| Compound | System | Method | Remark | Core-level C 1s binding-energy shift (relative to C bonded to 2 H and 2 C in gaseous Si(nPr)(OMe)3) [eV] |
|---|---|---|---|---|
| Si(100)-(2×1), with one H on each dimer atom | C atom (in C5H13O2Si; bonded to 2 H and 2 C) of the adsorbed product of the step Si-H* + Si(nPr)(OMe)3 → Si-Si(nPr)(OMe)2* + MeOH, coverage 0.85 per nm² | PBEsol ΔSCF on r²SCAN+rVV10 geometries | not checked against measurements; the product may have lower forms | -1.09 |